Simulation summary

SrBiSeS (R3m) by mBEEF → energy of formation -1.02 eV per atom
Ru$_{3}$CuAl$_{2}$ (No. 156) by DFT (PBEsol) → energy of formation -0.11 eV per atom
VTaMoMn (No. 131) by SevenNet-l3i5 (machine-learned potential) → energy of formation -0.11 eV per atom
Mg$_{2}$Hg$_{3}$Zn$_{2}$S$_{7}$ (No. 160) by DFT (PBEsol) → energy of formation -0.68 eV per atom
Fe$_{2}$PtCo$_{2}$Ni$_{2}$ (No. 12) by DFT (PBEsol) → energy of formation -0.04 eV per atom
Ba$_{3}$As$_{2}$Si$_{2}$ (No. 71) by PET-OMat-S (machine-learned potential) → energy of formation -0.61 eV per atom
Sr$_{2}$ZnAsPO$_{8}$ (No. 160) by DFT (PBEsol) → energy of formation -2.15 eV per atom
ScPdNS (No. 123) by DFT-LDA → energy of formation -0.96 eV per atom
Y$_{4}$FeNi$_{3}$ (No. 139) by HSE06 hybrid DFT → energy of formation -0.08 eV per atom
Pt$_{7}$In (No. 225) by LAK (remark: doubtful: it includes the strain energy of another functional's geometry) → energy of formation -0.19 eV per atom
Sr$_{2}$BiTaO$_{6}$ (No. 225) by MS0 → energy of formation -2.55 eV per atom
BaRhIrSi2 (I-4m2) by DFT (PBEsol) → energy of formation -0.86 eV per atom
Ba$_{2}$HfSe$_{4}$ (No. 139) by DFT-LDA (remark: doubtful: it includes the strain energy of another functional's geometry) → energy of formation -1.75 eV per atom
NbRu2Al (P4/mmm) by r2SCAN meta-GGA → energy of formation -0.67 eV per atom
Ba$_{2}$IrO$_{4}$ (No. 10) by DFT (PBEsol) → energy of formation -1.79 eV per atom
Au$_{2}$ClF$_{3}$ (No. 5) by r²SCAN+D3(BJ) → energy of formation -0.78 eV per atom